First-principles data

- Re (rhenium) (P6_3/mmc), vacancy-assisted antimony migration, Re-site substitutional–vacancy pair, vacancy also on the Re site: r²SCAN Bader charge on Sb in the most stable configuration 0.06 e, local magnetic moment on Sb in the most stable configuration 0 Bohr magnetons, relaxation volume Ω_rel of the lowest-energy state 0.0 Å^3, closest Sb-Re contact in the lowest-energy structure 2.76 Å
- PtAl2 (platinum dialuminide) (Fm-3m), vacancy-assisted antimony migration, Al-site substitutional–vacancy pair, vacancy also on the Al site: r²SCAN Bader charge on Sb in the most stable configuration 0.31 e, local magnetic moment on Sb in the most stable configuration 0 Bohr magnetons, relaxation volume Ω_rel of the lowest-energy state 3.2 Å^3, closest Sb-Pt contact in the lowest-energy structure 2.63 Å, closest Sb-Al contact in the lowest-energy structure 3.00 Å